Formula, System, Theory, Remark, "log10 of the equilibrium fractional coverage by the intact molecule at 250 °C, ignoring reactions"
amorphous SiO2 with 4.1 OH per nm², "bis(diethylamino)silane adsorbed on a full inhibitor layer of (dimethylamino)trimethylsilane (bound by SiMe3(NMe2) + H* → SiC3H9* + C2H7N; 2.8 per nm²), less one molecule per cell,, 1.45 nm² cell, gas at 10 Pa", transition-state theory on HSE06-D3(BJ)//r²SCAN+rVV10, not checked against measurements; one patch of a glass that a learned potential made; the slab has a lower form; with estimated vibrations, -8.5